DFT results

| compound | space group | system | functional | remark | result |
|---|---|---|---|---|---|
| Si(111) terminated with one H per outermost Si atom | - | etch step (*Si)3SiH + HBr(g) → (*Si)2SiHBr + *SiH (HBr breaking the Si-Si back bond), in-plane supercell area: 1.15 nm2 | transition-state theory on RPBE//r2SCAN+rVV10 | r2SCAN+rVV10 missed its lab check on barriers | log10(rate/s⁻¹) per free site, from the gas at 1 Torr and 25 °C -28.7; log10(rate/s⁻¹) per free site, from the gas at 1 Torr and 250 °C -15.0; log10(rate/s⁻¹) per free site, from the gas at 1 Torr and 600 °C -7.6 |
| Ir | Fm-3m | jump of one solute Mo atom into a neighboring Ir vacancy, 2.72 Å jump with fractional vector 0, 0.5, 0.5 | RPBE | not checked against measurements; not relaxed in its magnetic state | forward hop barrier 2.70 eV |